| crystal | symmetry | case | measured | functional | remark | result |
|---|---|---|---|---|---|---|
| Sr10MnRu4O20 | I4/mmm | - | - | DFT-r2SCAN | - | calculated bandgap energy 0.00 eV |
| Cu5O10As2 | P-1 | - | - | DFT-r2SCAN | - | mass per unit volume 5.31 g cm⁻³; E_compound − E_competing phases 14 meV/atom; atomization energy per atom 4.12 eV per atom |
| RbGeH | P21/m | - | - | AFQMC on cohesion (against r2SCAN) | - | AFQMC correction to E_coh 0.03 eV per atom |
| Fe2YSi2 | I4/mmm | - | - | DFT-PBEsol | - | E_form -0.75 eV per atom |
| Co3Ni | P63/mmc | (10-10) surface | - | DFT-r2SCAN | - | WF 4.76 eV |
| RuLiRb2H6(10-10) | P-3m1 | - | - | DFT-r2SCAN | - | surface energy 0.21 J m-2 |
| anti-Ruddlesden-Popper Ca4Sb2O | I4/mmm | - | - | r2SCAN with spin-orbit coupling | - | linear-in-k spin-splitting parameter of the conduction band edge from r²SCAN 0.00 eV Å; r2SCAN Rashba fraction of the CBM spin texture 0.00 %; valley splitting energy at the top of the valence band with the r2SCAN meta-GGA 0.000 meV |
| NaYS2 (sodium yttrium sulfide) | R-3m | - | - | DFT-HSE06 | - | calculated smallest direct gap 4.18 eV |
| Cr2BaAs2 | I4/mmm | - | - | DFT-PBEsol | - | mass per unit volume 6.44 g cm⁻³; E_compound − E_competing phases 39 meV/atom; N(EF) 0.64 per eV per atom |
| In2SbAs(112) | P-4m2 | - | - | r2SCAN+rVV10 | - | ionization potential 4.87 eV |
| CoLaC2 | Amm2 | - | - | the RPA on formation and cohesion (on r2SCAN's orbitals) | from ferromagnetic hcp Co | random-phase-approximation (RPA) formation energy -0.28 eV per atom |
| Au4Cu3Pd | P4/mmm | - | - | DFT-r2SCAN | - | E_form -0.08 eV per atom |
| SnPb3Te4 | P4/mmm | - | - | r2SCAN+rVV10 | - | mass per unit volume 7.73 g cm⁻³; E_compound − E_competing phases 5 meV/atom; atomization energy per atom 3.28 eV per atom |
| BeLiN | P2_1/c | - | - | AFQMC on cohesion (against r2SCAN) | - | AFQMC correction to E_coh -0.06 eV per atom |
| ScMg2SbO6 | R3 | - | - | AFQMC on the volume (with the RPA's size correction) | - | equilibrium volume V0 from auxiliary-field QMC 11.07 Å^3/atom; AFQMC volume correction 0.2 %; auxiliary-field QMC bulk modulus B 152.6 GPa |
| Cd3Cu2P10 | R3m | - | - | DFT-r2SCAN | - | E_form -0.19 eV per atom |
| Ni3Si (trinickel silicide) | P6_3/mmc | (10-10) surface plane, spin-restricted | - | DFT-r2SCAN | - | surface energy 2.07 J m-2 |
| Pt2La | Cmmm | - | - | DFT-r2SCAN | - | net magnetization 0.00 Bohr magnetons per atom |
| Cu4KAs2 | R-3m | - | - | DFT-r2SCAN | - | bulk elastic modulus 61 GPa |
| V3SnO8 | P1 | - | - | DFT (HSE06) | - | energy gap Eg of the HSE06 starting point for one-shot GW 2.47 eV |
| TiP (titanium phosphide) | I4_1md | spin-restricted | TiP (hexagonal, P63/mmc): formation enthalpy -283 kJ/mol, or -1.47 eV/atom (298 K) | DFT-r2SCAN | - | E_form -1.10 eV per atom |
| As4Se4 | P21/c | (011) surface | - | r2SCAN+rVV10 | - | surface energy 0.19 J m-2 |
| Fe2CaSi2 | I4/mmm | - | - | DFT-r2SCAN | - | maximum local magnetic moment 2.35 Bohr magnetons; volume magnetization μ0M 0.00 T; abs((N_↑ − N_↓)/(N_↑ + N_↓)) at EF 0.00 %; magnetic energy difference ΔE = E_other − EFM (lowest-energy other order) -7 meV per magnetic atom |
| BiLi3O4 | P2/c | - | - | DFT-HSE06 | - | calculated smallest direct gap 3.28 eV |